First-principles data

Crystal	Case	Theory	Remark	FS segregation energy with the solute in its most stable site on either fracture surface, substitutional site in bulk Cu as zero (negative = bound) [eV]
Ni at the Cu Σ3 (111)[1-10] symmetric tilt GB (fcc)	one solute per 0.66 nm² of boundary area	r²SCAN	not checked against measurements	0.03